Calculated properties

Task: estimate the G0W0@ωB97X-D3(BJ)//ωB97X-D3(BJ) result for gaseous Rh(NH2)(chd) (name: amido(1,3-cyclohexadiene)rhodium) (remark: not checked against measurements).
Answer: binding energy of occupied level 1 counted down from the HOMO, degenerate levels counted once 7.6 eV, binding energy of occupied level 2 counted down from the HOMO, degenerate levels counted once 7.9 eV, binding energy of occupied level 3 counted down from the HOMO, degenerate levels counted once 8.2 eV, binding energy of occupied level 4 counted down from the HOMO, degenerate levels counted once 8.5 eV, binding energy of occupied level 5 counted down from the HOMO, degenerate levels counted once 9.3 eV and binding energy of occupied level 6 counted down from the HOMO, degenerate levels counted once 10.1 eV

Q: What does r2SCAN meta-GGA give for zinc blende GaN with Mg on 6.25% of the cation sites and Mo on 2.08% of the cation sites (stress-free, one quasi-random Ga44Mg3MoN48 cell) (remark: not checked against measurements)?
A: The relative energy with respect to the wurtzite phase is 8.8 meV per formula unit.

Task: estimate the HSE06 ΔSCF on r²SCAN geometries result for the Sc–H complex (Sc_Hf–Hᵢ) in ordered Hf₀.₅Zr₀.₅O₂ (Pc) (polar orthorhombic phase, Hf and Zr in alternate (001) planes, charge -2, atom: Sc with 7 O at 2.13 to 2.41 Å, part of the defect) (remark: such values missed their lab check, which had only other elements).
Answer: ΔE_B(Sc 2p) relative to Sc_Hf (q = -1) 0.07 eV

Task: estimate the r2SCAN meta-GGA result for Br at the Cu(111)/TiN(111) coincidence interface with N-terminated TiN (1 solute per 0.66 nm², 4:3 surface unit cell match, twist angle 30°, TiN strain -2.4% and -2.4%) (remark: not checked against measurements; an idealized interface, with no sites tried inside the TiN).
Answer: solute segregation energy to the lowest-energy site from a substitutional site in bulk Cu (negative if bound) -0.11 eV

Q: What does r²SCAN+rVV10 give for the ligand transfer F* + AlCl2(CH3) → Cl* + AlFCl(CH3), which hands Cl to a top Sc atom (originally bonded to 5 F) on (100) ScF₃ at the fivefold site (simulation cell with a 1.62 nm² cross-section parallel to the surface) (remark: this method missed its lab check on barriers; no saddle was found)?
A: The E_a from the adsorbed state is 2.81 eV.

Q: What does ωB97M-V//ωB97X-D3(BJ) give for the gas-phase dissociation Cu(nacnac)(SMe2)⁻ (in loosely held pieces) → Cu(SMe2) + nacnac⁻ (nacnac: N,N'-dimethyl-2,4-pentanediiminato) (remark: not checked against measurements; the ion is at best metastable; a dipole-bound anion wouldn't show in this basis)?
A: The ΔE of dissociation at 0 K is 1.49 eV.

Q: What does r2SCAN meta-GGA give for the C–N complex (C_O–N_O) in HfO₂ (Pca2₁) (charge +3, at a 3-fold site of O, C1 symmetry, atom: the defect's C, with 1 N, 1 O and 3 Hf as neighbours) (remark: the structure may be metastable in r2SCAN)?
A: The single-atom spring constant k_max along the stiffest direction with all other atoms clamped is 64.6 eV/Å², the on-site force constant along the intermediate principal axis (all other atoms fixed) is 21.2 eV/Å² and the on-site force constant along the softest direction (all other atoms fixed) is 7.95 eV/Å².

Task: estimate the HISS result for Ga_Al near the Al₂O₃/GaN(0001) interface (1.7 Å deep in a-Al₂O₃ on Ga-face GaN (0001), interface 1, 5 O neighbours) (remark: one site in one model; shallow levels aren't counted; includes a wider rearrangement of the stack).
Answer: thermodynamically stable charge state for all Fermi levels in the GaN gap 0.00 e

Task: estimate the DFT (PBEsol) result for one W atom adsorbed on two Ir monolayers grown pseudomorphically on Rh(111) (remark: the added element's arrangement is assumed).
Answer: d_min(adatom–Ir) at the lowest-energy adsorption site 2.34 Å, Δz from the clean surface's topmost atom, at the most stable binding site 1.80 Å, net atomic charge from Bader analysis at the most stable site 0.80 e, abs(m_s) of the adatom from Hirshfeld partitioning, lowest-energy adsorption site 0.00 Bohr magnetons and energy of the hcp hollow relative to the fcc hollow -0.183 eV

Q: What does r²SCAN+rVV10 give for a short-circuited Mo(110)/wurtzite Al₀.₆₇Sc₀.₃₃N(0001)/Mo(110) capacitor (8 cation planes thick, ordered alloy with zigzag chains of the rarer cation, bcc Mo strained to fit the film, single domain, with Ti in place of the metal of the electrode's first plane at its top interface, polarized away from the top interface, at the interface that the polarization points away from) (remark: not checked against measurements)?
A: The number of contacts from film N to electrode Ti, normalized by interface area is 22.9 per nm², the minimum N(film)–Ti(electrode) interatomic distance d_min is 2.00 Å, the average length of interfacial contacts between N atoms of the film and Ti atoms of the electrode is 2.29 Å, the number of contacts from film Al to electrode Ti, normalized by interface area is 19.3 per nm², the minimum Al(film)–Ti(electrode) interatomic distance d_min is 2.67 Å and the average length of interfacial contacts between Al atoms of the film and Ti atoms of the electrode is 2.97 Å.

Task: estimate the r²SCAN+rVV10 on rev-vdW-DF2 geometries result for an ordered monolayer of the alcohol C10H5F17O (R-OH → RO* + ½ H2, R = 1H,1H,2H,2H-perfluorodecyl) on bare W(110) substrate (3.54 molecules/nm², 1 per cell) (remark: not checked against measurements).
Answer: ΔE_rxn per molecule (vs uncoated surface + gas, negative if favourable) -2.48 eV and WF of the uncoated surface 5.02 eV

Task: estimate the optB88-vdW on rev-vdW-DF2 geometries result for an ordered monolayer of the thiol C12H10S (R-SH → RS* + H*, R = biphenyl-4-yl, H* on a surface anion) on bare rutile SnO2(110) (4.66 molecules per nm², 2 per cell) (remark: this kind of calculation missed its lab check; sensitive to the slab's thickness; such changes were mostly too negative; may be far off, as the layer closes the slab's gap).
Answer: work function shift relative to the uncoated surface, from the vacuum potential step in the absence of band bending -2.38 eV